Q: What does transition-state theory on ωB97M-V//PBE0-D3(BJ) give for the gas-phase reaction TaMe5 + NH3 → TaMe4(NH2) + CH4 (remark: not checked against measurements; the barrier from the reactants' complex may be much higher)?
A: The common logarithm of the pseudo-unimolecular rate constant in s⁻¹ at 200 °C with the co-reactant at 100 Pa is -2.7, the common logarithm of the pseudo-unimolecular rate constant in s⁻¹ at 300 °C with the co-reactant at 100 Pa is -1.9 and the common logarithm of the pseudo-unimolecular rate constant in s⁻¹ at 400 °C with the co-reactant at 100 Pa is -1.3.

Task: estimate the transition-state theory on CCSD(T)//PBE0-D3(BJ) result for the gas-phase reaction TaMe5 + H2O → TaMe4(OH) + CH4 (remark: not checked against measurements; the barrier from the reactants' complex may be much higher).
Answer: common logarithm of the pseudo-unimolecular rate constant in s⁻¹ at 200 °C with the co-reactant at 100 Pa 0.3, common logarithm of the pseudo-unimolecular rate constant in s⁻¹ at 300 °C with the co-reactant at 100 Pa 0.6 and common logarithm of the pseudo-unimolecular rate constant in s⁻¹ at 400 °C with the co-reactant at 100 Pa 0.8